First-principles data

Formula  Symmetry  Case  Functional  Result
Li2SeO4·H2O  No. 4  -  r2SCAN  rms vibrational amplitude of Li in the a direction at 298 K 0.139 angstrom; rms displacement u_rms of Li along [010] at T = 298 K 0.127 angstrom; rms vibrational amplitude of lithium in the c direction at 298 K 0.127 angstrom; rms vibrational amplitude of H in the a direction at 298 K 0.205 angstrom; rms displacement u_rms of H along [010] at T = 298 K 0.266 angstrom; rms vibrational amplitude of hydrogen in the c direction at 298 K 0.213 angstrom
La2Pd4AuP3  P-4m2  197Au Mössbauer spectrum  r2SCAN  Au quadrupole splitting 1.35 mm/s; V_zz(Au) 12.8 ×10²¹ V/m²; Au-site field-gradient asymmetry parameter 0.00
Ta2CrCo3  No. 166  -  r2SCAN  Pugh's ratio B/G 2.37
cubic RuSe2  -  free holes  HSE06 + SOC  S (600 K, doping 1e+18 cm⁻³) 882 uV/K; S (600 K, doping 1e+19 cm⁻³) 684 uV/K; S (600 K, doping 1e+20 cm⁻³) 486 uV/K; S (600 K, doping 1e+21 cm⁻³) 290 uV/K